crystal & symmetry & system & theory & remark & result \\
\hline
NbMnCo3Si & R3m & (0001) surface & r2SCAN meta-GGA & - & surface energy 2.47 J/m2 \\
BeO$_9$Si$_4$ & #37 & - & HSE06 with spin-orbit coupling where it matters, over all directions & - & mean electron mass 0.52 m_e \\
K2Ni3C14Te4 & P6/m & - & r2SCAN meta-GGA & - & net moment 0.00 μB/atom \\
ScRh3Au2 & P-3m1 & - & r2SCAN meta-GGA & - & density 13.14 g/cm³; energy above competing phases 76 meV/atom; cohesive energy 4.94 eV/atom; states at Fermi level 0.70 per eV per atom \\
Hg$_2$Nb$_2$O$_7$ pyrochlore(211) surface & - & - & r2SCAN meta-GGA & may be polar & surface energy 1.06 J/m2 \\
In$_{12}$Mg$_2$PSn$_{10}$Te$_{23}$(103) surface & #44 & - & r2SCAN meta-GGA & on the MgIn7Sn4PTe11 side of (103), O next to Mg, H to P & barrier to splitting adsorbed H2O in r2SCAN 0.49 eV; transition-state energy for splitting H2O in r2SCAN -0.37 eV; energy of H2O's fragments side by side in r2SCAN -0.38 eV \\
NiS$_6$Sc$_7$ & #148 & - & r2SCAN meta-GGA & - & shear modulus 64 GPa; Young's modulus 156 GPa \\
Br$_{48}$Ni$_2$Zr$_{25}$ & #160 & - & r2SCAN+rVV10 & the magnetic order is undecided & net moment 0.03 μB/atom \\